Calculated properties

Within r2SCAN, germanium interstitial migration in tungsten mononitride (space group Pm$\bar{3}$m) is found to have a net atomic charge of Ge from Bader analysis, lowest-energy state of 2.21 e, a magnetic moment of Ge in the lowest-energy state of 0 Bohr magnetons, a ground-state relaxation volume of 11.0 Å³ and a minimum Ge-N distance in the ground state of 1.95 Å.